With HSE06, we obtain for Zr₇Mo (P4/mmm) (in the Ta₇Mo lattice) a density of states within about 0.2 eV of the Fermi level of 1.082 states/eV per atom.